Relaxed structures from a DFT study of Cu on Al's site at the Al core of the 30° Shockley partial in AlAs (F-43m)

They can include metastable forms and reference structures, such as a clean host or a free molecule. Learned potentials proposed many of the starting structures, and made any amorphous part.

The defect in the dipole's cell (Al287As288Cu, net moment 2 μB), relaxed in r2SCAN:
576
Lattice="21.4726 -19.6914 0.9582 20.3661 19.6914 -0.876 0 0 16.0645" pbc="T T T"
As 12.513 9.418 -0.372
Al 14.849 10.227 -0.253
Al 28.769 10.236 -0.318
As 17.217 6.144 -0.202
As 24.185 6.132 -0.173
Al 26.494 6.949 -0.232
Al 19.541 6.953 -0.17
As 19.513 9.411 -0.187
As 26.464 9.404 -0.236
Al 21.833 10.225 -0.183
As 14.876 12.693 -0.231
Al 17.209 13.509 -0.157
Al 24.148 13.5 -0.181
As 21.944 2.855 -0.087
Al 17.285 3.688 -0.133
Al 24.252 3.675 -0.115
As 21.834 12.683 -0.15
As 17.276 15.971 -0.073
As 24.17 15.958 -0.105
Al 15.24 0.416 0.042
Al 22.068 0.397 0.038
Al 19.611 16.81 -0.049
As 12.994 -0.461 0.126
Al 19.904 -2.872 0.174
Al 26.896 -2.882 0.235
Al 13.018 -2.925 0.279
As 29.335 -6.958 0.393
As 31.685 -3.602 0.378
Al 10.746 -6.309 0.46
Al 31.66 -6.096 0.481
As 10.779 -3.897 0.467
As 8.402 -7.015 0.589
Al 6.103 -2.9 0.706
Al 34.043 -2.852 0.812
As 6.15 -0.429 0.846
Al 3.912 0.448 0.951
As 41.282 -0.419 1.054
Al 38.99 0.428 1.113
As 34.258 -0.393 1.192
As 4.239 2.887 1.201
Al 6.597 3.689 1.272
As 6.655 6.147 1.375
Al 34.583 3.776 1.46
As 34.601 6.217 1.499
Al 8.997 6.933 1.558
Al 11.344 10.258 1.614
As 11.441 2.819 1.666
As 32.263 3.046 1.66
As 13.707 6.14 1.712
Al 29.952 7.013 1.652
As 29.94 9.456 1.673
As 9.598 -0.615 1.753
Al 13.764 3.68 1.788
Al 27.708 3.693 1.828
As 20.706 6.135 1.846
As 27.661 6.15 1.772
Al 23.022 6.949 1.834
Al 16.038 6.955 1.793
As 16.022 9.416 1.768
As 22.991 9.406 1.822
Al 18.349 10.229 1.82
Al 25.306 10.219 1.78
As 25.298 12.675 1.81
As 18.456 2.864 1.898
As 25.415 2.859 1.9
Al 20.774 3.677 1.909
As 18.364 12.69 1.853
Al 20.688 13.511 1.869
Al 23.06 16.807 1.93
As 23.258 -0.421 2.049
As 30.122 -0.423 2.002
Al 25.558 0.403 2.015
As 20.74 15.971 1.952
Al 21.09 -15.949 2.15
As 16.305 -0.414 2.105
Al 11.787 0.404 2.054
Al 18.609 0.41 2.062
Al 32.265 0.676 2.111
As 18.774 -16.803 2.191
As 21.164 -13.492 2.216
Al 23.489 -12.636 2.233
As 23.518 -10.195 2.222
Al 18.895 -9.41 2.22
Al 21.149 -6.126 2.249
As 21.073 -3.667 2.201
Al 16.442 -2.872 2.212
Al 23.394 -2.88 2.192
Al 16.552 -12.669 2.286
As 16.558 -10.219 2.314
As 18.828 -6.95 2.268
As 25.815 -6.979 2.312
Al 14.186 -6.166 2.345
As 14.141 -3.706 2.307
As 28.103 -3.689 2.284
Al 30.429 -2.859 2.331
Al 25.819 -9.45 2.358
Al 28.131 -6.157 2.377
Al 9.565 -3.016 2.393
As 30.497 -10.28 2.476
Al 11.898 -9.449 2.457
As 11.881 -7.002 2.492
As 32.838 -6.951 2.519
Al 7.24 -6.206 2.608
Al 35.181 -6.168 2.725
As 7.254 -3.756 2.664
Al 7.501 0.416 2.733
As 35.241 -3.702 2.806
Al 37.598 -2.888 2.9
As 2.841 -0.421 2.968
Al 0.553 0.433 3.021
As 37.826 -0.43 3.099
Al 35.549 0.41 3.176
As 7.821 2.823 3.265
As 35.689 2.877 3.429
Al 33.444 7.007 3.528
Al 10.189 3.591 3.608
As 10.183 6.075 3.595
As 12.514 9.416 3.647
Al 31.109 3.846 3.675
As 31.108 6.269 3.659
Al 12.511 6.939 3.699
Al 28.778 10.247 3.695
As 14.944 2.858 3.836
As 28.867 2.877 3.835
As 17.211 6.135 3.816
As 24.189 6.137 3.841
Al 19.537 6.95 3.848
Al 26.497 6.963 3.784
As 19.514 9.41 3.83
As 26.47 9.418 3.779
Al 14.846 10.233 3.765
Al 21.835 10.227 3.834
As 14.868 12.701 3.789
Al 24.163 13.51 3.835
As 21.945 2.859 3.927
Al 17.275 3.677 3.888
Al 24.249 3.68 3.9
As 21.845 12.689 3.865
Al 17.202 13.511 3.862
As 24.218 15.974 3.908
Al 22.092 0.403 4.045
Al 28.959 0.412 4
As 17.259 15.973 3.952
Al 19.592 16.808 3.97
As 19.792 -0.409 4.067
As 26.681 -0.427 4.061
Al 15.085 0.409 4.08
As 22.224 -16.798 4.154
Al 17.632 -15.97 4.214
Al 24.557 -15.968 4.17
As 24.629 -13.513 4.25
Al 20.007 -12.68 4.233
Al 22.368 -9.425 4.233
As 17.607 -3.693 4.218
As 24.575 -3.699 4.225
Al 19.912 -2.865 4.196
As 12.748 -0.428 4.191
As 17.686 -13.512 4.283
Al 26.962 -12.708 4.335
As 20.026 -10.223 4.255
Al 15.393 -9.425 4.333
As 15.357 -6.972 4.338
As 22.305 -6.96 4.274
Al 17.669 -6.152 4.272
Al 24.628 -6.163 4.298
Al 12.96 -2.883 4.299
Al 26.893 -2.88 4.259
As 13.079 -10.247 4.431
As 27.019 -10.247 4.371
As 29.343 -6.954 4.41
As 31.701 -3.61 4.399
Al 29.339 -9.434 4.468
Al 10.691 -6.148 4.483
Al 31.669 -6.104 4.499
As 10.646 -3.658 4.497
As 8.395 -6.993 4.604
Al 6.175 -2.898 4.718
Al 34.07 -2.876 4.811
As 6.436 -0.433 4.813
Al 4.095 0.418 4.936
As 41.213 -0.419 5.082
Al 32.233 0.675 5.076
As 34.378 -0.433 5.178
Al 38.922 0.426 5.152
As 4.268 2.872 5.205
Al 6.616 3.676 5.271
As 6.667 6.137 5.381
Al 34.588 3.769 5.46
As 34.599 6.21 5.519
As 32.277 3.025 5.64
Al 9.005 6.932 5.569
Al 11.35 10.26 5.635
As 11.399 2.789 5.708
As 13.696 6.121 5.734
Al 29.946 7.022 5.687
As 29.938 9.462 5.691
Al 13.741 3.655 5.814
Al 27.695 3.7 5.834
As 27.655 6.155 5.787
Al 16.03 6.946 5.81
As 16.018 9.41 5.783
As 22.99 9.404 5.838
Al 18.347 10.225 5.835
Al 25.304 10.215 5.798
As 25.293 12.669 5.832
As 18.462 2.865 5.914
As 25.403 2.859 5.915
Al 20.778 3.677 5.926
As 20.708 6.134 5.862
Al 23.024 6.947 5.851
As 18.365 12.687 5.865
Al 20.689 13.51 5.88
Al 23.065 16.81 5.93
As 30.232 -0.386 5.988
Al 18.622 0.412 6.05
As 20.745 15.971 5.957
As 16.326 -0.42 6.059
As 23.228 -0.428 6.078
Al 25.52 0.402 6.052
As 18.753 -16.807 6.214
Al 21.075 -15.969 6.173
As 21.144 -13.513 6.244
As 21.075 -3.694 6.215
Al 16.441 -2.877 6.212
Al 23.39 -2.885 6.214
Al 16.547 -12.678 6.307
Al 23.471 -12.688 6.258
As 16.544 -10.226 6.338
As 23.492 -10.231 6.291
Al 18.868 -9.419 6.273
As 18.824 -6.961 6.287
As 25.817 -6.965 6.326
Al 14.189 -6.171 6.345
Al 21.146 -6.156 6.277
As 14.141 -3.714 6.285
As 28.116 -3.676 6.299
Al 30.445 -2.833 6.341
Al 11.659 0.39 6.273
Al 11.899 -9.453 6.438
Al 25.822 -9.432 6.354
As 11.884 -7.007 6.438
Al 28.144 -6.148 6.395
As 30.506 -10.282 6.497
As 32.837 -6.95 6.541
Al 7.235 -6.218 6.636
Al 9.538 -3.013 6.63
Al 35.175 -6.155 6.75
As 7.232 -3.773 6.718
As 35.222 -3.685 6.845
Al 37.577 -2.876 6.925
As 2.868 -0.416 6.91
Al 0.572 0.427 6.99
Al 7.369 0.439 6.956
As 37.738 -0.413 7.142
As 9.542 -0.607 7.253
Al 35.44 0.453 7.273
As 7.784 2.856 7.302
As 35.66 2.902 7.461
Al 33.431 7.01 7.547
Al 10.167 3.609 7.638
As 10.177 6.086 7.614
Al 31.105 3.766 7.681
As 31.114 6.212 7.663
Al 12.508 6.942 7.716
As 12.515 9.418 7.666
Al 28.767 10.235 7.714
As 14.967 2.86 7.85
As 28.844 2.886 7.839
As 17.217 6.144 7.832
Al 26.493 6.95 7.807
As 19.513 9.411 7.847
As 26.463 9.404 7.797
Al 14.848 10.232 7.781
As 14.873 12.699 7.801
As 21.943 2.853 7.948
Al 17.286 3.689 7.902
Al 24.25 3.674 7.924
As 24.184 6.131 7.861
Al 19.541 6.953 7.864
Al 21.833 10.224 7.851
As 21.833 12.683 7.883
Al 17.207 13.513 7.874
Al 24.148 13.499 7.852
As 24.17 15.957 7.927
As 26.716 -0.42 8.049
Al 29.003 0.441 7.96
As 17.271 15.974 7.958
Al 19.606 16.81 7.981
As 19.758 -0.42 8.09
Al 15.24 0.417 8.076
Al 22.066 0.395 8.074
As 22.231 -16.808 8.165
Al 17.614 -15.977 8.24
Al 24.564 -15.98 8.176
As 17.59 -3.691 8.235
As 24.579 -3.699 8.241
Al 19.904 -2.879 8.211
As 12.995 -0.46 8.159
As 17.675 -13.518 8.306
As 24.631 -13.523 8.263
Al 19.995 -12.697 8.265
Al 26.966 -12.721 8.341
As 20.007 -10.239 8.29
Al 22.332 -9.43 8.307
As 22.308 -6.969 8.3
Al 17.658 -6.152 8.295
Al 24.632 -6.162 8.322
Al 13.017 -2.924 8.311
Al 26.898 -2.874 8.273
As 26.994 -10.254 8.376
As 13.053 -10.229 8.447
Al 15.373 -9.423 8.354
As 15.34 -6.966 8.356
As 29.336 -6.959 8.429
As 31.689 -3.607 8.418
Al 29.325 -9.438 8.478
Al 10.744 -6.309 8.491
Al 31.662 -6.097 8.517
As 10.779 -3.898 8.499
As 8.401 -7.015 8.621
Al 6.104 -2.903 8.739
Al 34.042 -2.822 8.853
As 6.152 -0.432 8.878
Al 3.913 0.441 8.98
As 41.264 -0.419 9.079
Al 38.963 0.418 9.14
As 34.2 -0.373 9.231
As 4.241 2.878 9.226
Al 6.598 3.686 9.303
As 6.657 6.144 9.406
Al 34.544 3.759 9.502
As 34.588 6.204 9.535
Al 8.999 6.932 9.59
As 11.442 2.818 9.699
As 32.237 3.019 9.667
As 13.708 6.139 9.746
Al 29.954 7.006 9.69
As 29.937 9.451 9.702
Al 11.34 10.26 9.65
As 9.598 -0.616 9.786
Al 13.764 3.68 9.821
As 27.662 6.143 9.805
Al 16.038 6.957 9.826
As 16.022 9.418 9.8
Al 25.306 10.218 9.815
As 25.298 12.674 9.844
As 18.458 2.861 9.932
As 25.417 2.854 9.935
Al 20.776 3.675 9.945
Al 27.715 3.684 9.875
As 20.707 6.133 9.88
Al 23.023 6.947 9.87
As 22.992 9.405 9.855
Al 18.349 10.231 9.852
As 18.363 12.693 9.884
Al 20.686 13.512 9.9
As 30.078 -0.436 9.974
As 20.738 15.972 9.982
Al 23.059 16.806 9.961
As 16.307 -0.415 10.138
As 23.252 -0.43 10.085
Al 11.787 0.403 10.087
Al 18.612 0.407 10.098
Al 25.553 0.396 10.057
As 18.757 -16.814 10.226
Al 21.078 -15.98 10.189
As 21.078 -3.703 10.228
Al 16.441 -2.873 10.245
Al 23.393 -2.888 10.233
As 21.144 -13.524 10.266
Al 16.534 -12.684 10.33
Al 23.472 -12.707 10.281
As 23.482 -10.249 10.327
Al 18.853 -9.424 10.308
As 18.822 -6.965 10.301
As 25.802 -6.98 10.349
Al 21.146 -6.166 10.313
As 14.14 -3.706 10.338
As 28.091 -3.699 10.318
Al 32.21 0.667 10.33
As 16.532 -10.231 10.351
Al 25.809 -9.444 10.376
Al 14.183 -6.166 10.377
Al 28.127 -6.162 10.414
Al 9.565 -3.017 10.425
Al 30.409 -2.845 10.352
As 30.491 -10.281 10.513
Al 11.892 -9.451 10.485
As 11.88 -7.003 10.522
As 32.834 -6.95 10.556
Al 7.241 -6.209 10.642
As 7.255 -3.758 10.697
Al 35.177 -6.161 10.759
As 35.237 -3.697 10.84
Al 7.501 0.415 10.765
Al 37.592 -2.883 10.933
As 2.838 -0.423 10.996
Al 0.545 0.424 11.049
As 37.814 -0.429 11.131
Al 35.518 0.381 11.222
As 7.82 2.822 11.297
As 35.666 2.859 11.464
Al 10.188 3.591 11.64
As 10.183 6.074 11.627
Al 33.434 7.001 11.565
Al 31.14 3.823 11.712
As 31.105 6.254 11.693
Al 12.51 6.939 11.731
As 12.512 9.416 11.679
Al 28.781 10.241 11.729
As 17.211 6.135 11.848
Al 26.502 6.957 11.819
As 26.471 9.413 11.812
Al 14.845 10.234 11.797
As 14.867 12.701 11.82
As 14.944 2.857 11.868
As 28.888 2.855 11.866
Al 17.275 3.676 11.92
Al 24.255 3.674 11.937
As 24.192 6.133 11.875
Al 19.537 6.95 11.88
As 19.515 9.41 11.861
Al 21.836 10.228 11.866
As 21.845 12.69 11.897
Al 17.2 13.512 11.894
Al 24.163 13.51 11.867
As 24.217 15.975 11.94
Al 28.986 0.378 12.021
As 21.949 2.854 11.962
As 17.257 15.973 11.984
Al 19.59 16.807 12.003
As 19.799 -0.423 12.099
As 26.689 -0.432 12.096
Al 15.085 0.408 12.113
Al 22.098 0.397 12.085
As 22.222 -16.812 12.189
Al 24.558 -15.992 12.198
As 17.607 -3.695 12.247
Al 19.918 -2.883 12.229
As 12.747 -0.429 12.223
Al 17.605 -15.985 12.25
As 17.671 -13.525 12.321
As 24.637 -13.545 12.278
Al 19.991 -12.699 12.287
As 19.993 -10.243 12.313
As 22.295 -6.991 12.335
Al 17.666 -6.153 12.313
As 24.567 -3.713 12.263
Al 12.959 -2.884 12.332
Al 26.884 -2.885 12.294
Al 26.958 -12.711 12.361
As 26.981 -10.248 12.402
Al 22.331 -9.462 12.375
Al 15.369 -9.426 12.368
As 15.353 -6.972 12.368
As 29.333 -6.955 12.447
Al 24.615 -6.179 12.353
As 31.701 -3.595 12.423
As 13.062 -10.251 12.461
Al 29.314 -9.435 12.497
Al 10.691 -6.15 12.516
Al 31.661 -6.089 12.53
As 10.646 -3.659 12.53
As 8.395 -6.997 12.637
Al 6.174 -2.899 12.75
As 6.435 -0.435 12.844
Al 34.079 -2.856 12.853
Al 32.28 0.663 12.929
Al 4.093 0.415 12.968
As 41.215 -0.421 13.115
Al 38.923 0.421 13.179
As 4.268 2.867 13.239
As 34.423 -0.443 13.268
Al 6.614 3.678 13.301
As 6.664 6.139 13.41
Al 34.572 3.764 13.495
As 34.597 6.207 13.552
Al 9.001 6.933 13.599
As 11.397 2.789 13.74
As 32.287 2.994 13.689
Al 29.952 7.012 13.719
As 29.938 9.455 13.727
Al 11.341 10.263 13.662
Al 13.74 3.655 13.846
As 13.695 6.121 13.765
As 27.661 6.144 13.82
Al 16.029 6.945 13.841
As 16.018 9.408 13.813
Al 25.305 10.215 13.829
As 18.463 2.863 13.943
Al 27.714 3.685 13.857
As 20.708 6.133 13.893
Al 23.024 6.947 13.881
As 22.991 9.404 13.87
Al 18.347 10.225 13.866
As 18.365 12.687 13.896
As 25.293 12.669 13.864
Al 20.689 13.51 13.912
As 30.283 -0.37 14.02
As 25.416 2.853 13.951
Al 20.779 3.676 13.956
As 20.745 15.971 13.989
Al 23.065 16.812 13.963
As 16.326 -0.421 14.09
As 23.243 -0.432 14.118
Al 18.624 0.408 14.077
Al 25.54 0.395 14.09
As 18.749 -16.812 14.242
Al 21.069 -15.973 14.206
As 21.073 -3.708 14.25
Al 16.442 -2.878 14.245
As 21.15 -13.524 14.279
Al 16.541 -12.677 14.346
Al 23.48 -12.695 14.277
Al 18.833 -9.426 14.333
As 18.815 -6.964 14.318
As 14.142 -3.714 14.316
As 28.113 -3.684 14.328
Al 23.386 -2.893 14.255
Al 11.658 0.39 14.305
As 23.444 -10.28 14.394
As 16.514 -10.228 14.366
Al 25.757 -9.463 14.406
As 25.793 -6.988 14.376
Al 14.189 -6.172 14.379
Al 21.148 -6.181 14.367
Al 28.119 -6.157 14.43
Al 30.436 -2.809 14.357
As 30.496 -10.281 14.522
Al 11.896 -9.454 14.473
As 11.883 -7.008 14.47
As 32.833 -6.947 14.569
Al 7.236 -6.219 14.669
Al 9.537 -3.013 14.662
Al 35.176 -6.163 14.783
As 7.231 -3.773 14.751
As 35.23 -3.698 14.877
As 2.87 -0.415 14.945
Al 37.582 -2.877 14.961
Al 0.574 0.43 15.023
Al 7.367 0.441 14.988
As 37.779 -0.417 15.192
As 9.54 -0.607 15.285
Al 35.494 0.455 15.287
As 7.781 2.859 15.334
As 35.679 2.906 15.488
As 10.174 6.088 15.645
Al 33.434 7.012 15.575
Al 10.165 3.61 15.67
Al 31.123 3.758 15.695
As 31.12 6.207 15.704
Al 12.506 6.942 15.746
As 14.966 2.86 15.881
As 28.86 2.884 15.879
Al 29.049 0.439 15.978
As 19.759 -0.414 16.119
As 26.752 -0.422 16.095
As 22.233 -16.805 16.197
Al 24.566 -15.974 16.21
Al 17.628 -15.962 16.27
As 17.697 -13.503 16.334
As 24.633 -13.524 16.294
Al 20.016 -12.631 16.281
As 20.06 -10.184 16.273
Cu 22.337 -9.424 16.342
Al 17.66 -6.15 16.327
As 17.591 -3.688 16.267
As 24.578 -3.713 16.275
Al 26.961 -12.716 16.373
As 26.995 -10.253 16.408
Al 15.372 -9.422 16.391
As 15.34 -6.964 16.39
As 22.272 -7.025 16.372
Al 24.576 -6.194 16.369
As 13.051 -10.227 16.483
Al 29.319 -9.439 16.506
